DFT results

Formula  Symmetry  measured  Functional  Formation energy [eV per atom]
hexagonal SmCdTl  P63/mmc, No. 194  -  DFT-r2SCAN  -0.41
Sr6PtP2N  P21/c  -  r2SCAN+rVV10  -0.97
tetragonal Mn3As  I4/mmm, No. 139  -  DFT-r2SCAN  -0.15
cuprostibite (Cu2Sb)  -  formation enthalpy = -12.6 kJ/mol (γ)  vdW-DF3-opt2  0.03